* LiSrBi (#62), (100) surface plane, 8.1 Å slab: WC (remark: doubtful: it includes the strain energy of another functional's geometry) surface energy 0.82 J/m2
* Ti5B6 (#65), W(Ti) (site 3 of 3), 1 in every 20 substituted: MS-B86bl (remark: doubtful: the average over energy may be far from the value at the Fermi level itself, and can even change the other way) density of states within about 0.4 eV of the Fermi level 0.402 states/eV per atom
* chalcopyrite MgSiP2, Rh(Mg), 1 in every 16 substituted: r2SCAN+D3(BJ) substitution energy 1.95 eV
* Ba2Cu3BiO6 (P4/mmm): PBEsol (remark: without LO-TO splitting) highest zone-center phonon 645 cm-1